First-principles data

Formula	Symmetry	System	Theory	Remark	Result
LiFeHfO4	I-4m2	-	PBE	doubtful	m_h* (harmonic average over directions) 6.022 m_0
trigonal InGaSeTe	P3m1	+3.6% shear strain between [11-20] and [1-100]	PBE+D3(BJ)	doubtful: the gap is so narrow that the bands may be inverted	m_h* (harmonic average over directions) 0.119 m_0
hexagonal SrTiO3	P6_3/mmc	+2% uniaxial strain along [1-100]	r2SCAN	-	m_h* (harmonic average over directions) 1.638 m_0; strain energy E_s 2.994 meV atom⁻¹; longitudinal stress in uniaxial tension (+) or compression (−) 4.016 GPa
monoclinic Hg4ICl7	Pm	-	LDA	doubtful	m_h* (harmonic average over directions) 0.627 m_0
cubic perovskite CaZrO3	-	-	LDA	doubtful	m_h* (harmonic average over directions) 1.237 m_0
monoclinic MgSc2GeO6	P2_1/c	at 5 GPa	r2SCAN	-	m_h* (harmonic average over directions) 1.266 m_0
Sc2O3	R-3c	at 2 GPa	PBE	doubtful	m_h* (harmonic average over directions) 1.397 m_0
vacancy-ordered double perovskite Rb2SnBr6	Fm-3m	-0.5% biaxial strain in the (110) plane	PBE	doubtful	m_h* (harmonic average over directions) 1.308 m_0
Ga2ScAlO6	P1	-	r2SCAN	-	m_h* (harmonic average over directions) 3.885 m_0
W3MoO12	I4mm	+2.4% biaxial strain in the (001) plane	r²SCAN+rVV10	doubtful	m_h* (harmonic average over directions) 1.741 m_0
NaCuS	P4/nmm	-	PBEsol	-	m_h* (harmonic average over directions) 0.277 m_0
Ga2AlB3N6	R3	at 3 GPa	rev-vdW-DF2	-	m_h* (harmonic average over directions) 1.123 m_0